DFT results

Task: estimate the r2SCAN result for the (11-20) face of aluminum antimonide (AlSb) (P63mc).
Answer: ionization energy 5.16 eV
When AlSb (phase not stated) is measured, the ionisation energy is 5.22 eV (photothreshold).

Q: What does r2SCAN+rVV10 give for the (001) face of RaB2O4 (C2/m)?
A: The ionization energy is 5.28 eV.

Task: estimate the r2SCAN result for the (110) face of B3 BeS.
Answer: ionization energy 6.74 eV

Q: What does r2SCAN+rVV10 give for the (011) face of potassium palladium telluride (K2PdTe2) (Immm)?
A: The ionization energy is 3.77 eV.

Task: estimate the r2SCAN result for the (100) face of lutetium hafnium fluoride (LuHfF7) (P21/c).
Answer: ionization energy 10.33 eV

Task: estimate the r2SCAN+rVV10 result for the (0001) face of BSCl (P321).
Answer: ionization energy 6.05 eV

Task: estimate the r2SCAN result for the (110) face of calcium aluminum niobium oxide (Ca2AlNbO6) (P21/c).
Answer: ionization energy 5.41 eV

Task: estimate the r2SCAN result for the (11-1) face of potassium cadmium aluminum phosphide (KCdAlP2) (P2/m).
Answer: ionization energy 4.04 eV

Task: estimate the r2SCAN+rVV10 result for the (100) face of GaOF (Pnma).
Answer: ionization energy 8.33 eV

Q: What does r2SCAN give for the (001) surface of PbHfO3 (Pbam)?
A: The ionization energy is 5.23 eV.

Task: estimate the r2SCAN+rVV10 result for the (110) surface of KTl2In3Te2Se4 (I4/mcm).
Answer: ionization energy 4.36 eV

Q: What does r2SCAN+rVV10 give for the (0001) surface of Sr4Cd2As2Se3 (P63/mmc)?
A: The ionization energy is 4.41 eV.